DFT results

r2SCAN gives Sc2AgNaSe4 (space group R-3m, rhombohedral) a volume of 22.5 Å³ per atom.
r2SCAN gives NiCs2O3 (space group Pbcm, orthorhombic) a density of 4.08 g/cm³, an energy above competing phases of 8 meV/atom and a cohesive energy of 3.69 eV/atom.
r2SCAN gives TiVF6 (space group Fm-3m) a net moment of 0.00 μB per atom.
r2SCAN gives TaAg2SbO6(11-1) (space group C2/m, monoclinic) a surface energy of 0.85 J/m².
r2SCAN predicts that La4SbO4I (space group C2/m, monoclinic) has a shear modulus of 33 GPa and a Young's modulus of 86 GPa.
r2SCAN predicts that Mg2Ti3 (space group I4/mmm) has an energy of formation of 0.05 eV per atom.
r²SCAN+rVV10 predicts that monazite-type lead chromate(010) (without spin polarization) has a surface energy of 0.46 J/m².
r2SCAN gives lithium metaborate (space group Pca2_1, orthorhombic) a net moment of 0.00 μB per atom.